Simulation summary

compound; case; theory; remark; result
B diffusion along the (20-21)[1-210] symmetric tilt grain boundary in hcp Ru; -; RPBE; the same calculation in r2SCAN missed its lab check; "B interstitial migration barrier along [1-210] 0.91 eV; B interstitial migration barrier along [10-1-4] 3.11 eV"
B diffusion along the coincidence interface of Ru(0001) with N-terminated TiN(111); 16:13 coincidence cell, rotation angle 13.9°, TiN strained by 0.3% and 0.3%; r2SCAN; "this method missed its lab check; an idealized interface"; "B interstitial migration barrier along [2-1-10] 1.41 eV; B interstitial migration barrier along [01-10] 1.41 eV"